formula & symmetry & theory & vt (polycrystal) [km s⁻¹] & ΘD (elastic) [K] \\
\hline
Li2ZnGeO4 & Pmn21 & GGA-PBEsol & 3.212 & 484.0 \\
ZnAlGaSe4 & Imma & GAM & 2.261 & 263.5 \\
Mo3Co5 & Cmmm & GGA-PBEsol & 3.510 & 512.2 \\
CuGa2PSeS & C2221 & PET-OMAD-S (machine-learned potential) & 2.693 & 330.6 \\